Calculated properties

Task: estimate the r²SCAN+rVV10 shifted to the HSE06 gap result for triclinic C11H9F3N4O2 (space group P-1).
Answer: index of refraction at 40° to the b-axis for a wavelength of 589 nm 1.50, n at 589 nm along the indicatrix axis 34° from the crystallographic c axis 2.03 and 589 nm refractive index along an indicatrix axis inclined at 53° to a 2.50

Q: What does r²SCAN shifted to the HSE06 gap give for monoclinic AuV3O9 (space group C2/c)?
A: The nb(589 nm) is 2.11, the 589 nm refractive index along an indicatrix axis inclined at 56° to a is 2.19 and the n at 589 nm along the indicatrix axis 24° from the crystallographic c axis is 2.33.

Q: What does r²SCAN shifted to the HSE06 gap give for orthorhombic SrLaGa3O7 (space group Cmm2)?
A: The refractive index for 589 nm light polarised parallel to the a-axis is 1.84, the nb(589 nm) is 1.80 and the refractive index along the c axis at 589 nm is 1.85.
Measurements on SrLaGa3O7 (melilite, P-421m) find a refractive index of 1.82 (single crystal, at 633 nm, Pr-doped).

Q: What does r²SCAN+rVV10 shifted to the HSE06 gap give for trigonal RbCaPuBr6 (space group P-31c)?
A: The refractive index at 589 nm (E ⊥ c) is 1.69 and the refractive index along the c axis at 589 nm is 1.67.